Calculations on MoCl5 adsorbed on Cl-terminated α-cristobalite SiO2(101) (4.9 Cl/nm²) (in-plane cell area 1.63 nm²) with r²SCAN+rVV10 yield a d(Mo_ads–Cl_surf), shortest of 3.36 Å and a net Bader charge of the adsorbed molecule of -0.01 e.